Computed values

| crystal | symmetry | functional | remark | magnetic moment [μB/atom] |
|---|---|---|---|---|
| LaI2Cl | I4/m | DFT-r2SCAN | - | 0.0 |
| Mg13Ni4TcO18 | P4/nmm, no. 129 | r2SCAN+U | the magnetic order is undecided | 0.0 |
| PdInSe2 | R-3m, no. 166 | DFT-r2SCAN | - | 0.0 |
| Hf3Zr6N | Cmc21, no. 36 | DFT-r2SCAN | - | 0.0 |
| In4Al4SbAs7 | P2221 | r2SCAN+rVV10 | - | 0.0 |
| Lu2Si2O7 | P41212 | DFT-r2SCAN | - | 0.0 |
| WSi2P4 | P63/mmc, no. 194 | DFT-r2SCAN | - | 0.0 |
| γ-GaSe | R3m, no. 160 | vdW-DF-cx | - | 0.0 |
| Gd2NH3 | I-42d, no. 122 | DFT-r2SCAN | the magnetic order is undecided | 2.3 |
| Ba6PdCu | P-31c, no. 163 | DFT-r2SCAN | - | 0.0 |
| Si4B4O7N4H2 | P-1, no. 2 | DFT-r2SCAN | - | 0.0 |
| NASICON NaMo2(PO4)3 | - | r2SCAN+rVV10 | - | 0.0 |
| Pb2ThHfS6 | P21/c, no. 14 | r2SCANh | - | 0.0 |
| NaZr4Ga2N2 | P3m1, no. 156 | r2SCAN+rVV10 | - | 0.0 |
| CaEu2As4 | Fdd2, no. 43 | r2SCAN+rVV10 | - | 2.0 |
| Hf2Zr6C7 | P4332, no. 212 | DFT-r2SCAN | - | 0.0 |
| CeTaC2 | Pnma, no. 62 | DFT-r2SCAN | - | 0.0 |
| Li4Cu2SbAsS8 | P-4 | DFT-r2SCAN | - | 0.0 |
| ZnSCl2 | R3 | DFT-r2SCAN | - | 0.0 |
| Sr20TiO21 | P-3, no. 147 | DFT-r2SCAN | - | 0.0 |
| W8Se11S14 | P-3, no. 147 | r2SCAN+rVV10 | - | 0.0 |
| AgZnF3 | Pnma, no. 62 | DFT-HSE06 | - | 0.0 |
| Ni4P3 | P4/mmm, no. 123 | DFT-r2SCAN | - | 0.0 |
| Hf2Ti3N4 | P-3m1, no. 164 | DFT-r2SCAN | - | 0.0 |
| Cs2Th2As3 | P-6m2, no. 187 | rev-vdW-DF2 | - | 0.0 |
| GaV2O4 | I41/amd, no. 141 | DFT-r2SCAN | - | 0.0 |
| Bi3NbO7 | C2221, no. 20 | DFT-HSE06 | - | 0.0 |
| LiSr2Mg2AlN4 | P21/m | DFT-r2SCAN | - | 0.0 |
| ZrTiNbN4 | P2/m, no. 10 | DFT-r2SCAN | - | 0.0 |
| Sr3Nb2O8 | R-3m | DFT-r2SCAN | - | 0.0 |
| LuIn3O6 | R32, no. 155 | DFT-r2SCAN | - | 0.0 |
| As2P2S7 | P21/c | r2SCAN+rVV10 | - | 0.0 |